Simulation summary

In experiments on Cr2B (Fddd), the density is 6.53 g/cm³ (orthorhombic, calculated from the unit cell).
Q: What does r²SCAN give for Cr₂B [Fddd, No. 70]?
A: The crystallographic density Dx is 6.74 g/cm³.

Q: What does r²SCAN give for YV6Sn4 [R-3m]?
A: The crystallographic density Dx is 7.28 g/cm³.

Task: estimate the r²SCAN result for ZrNiSiP [P4/nmm, No. 129].
Answer: crystallographic density Dx 5.90 g/cm³

Task: estimate the r²SCAN result for BaSn₂O₃ [Pnn2, No. 34].
Answer: crystallographic density Dx 5.47 g/cm³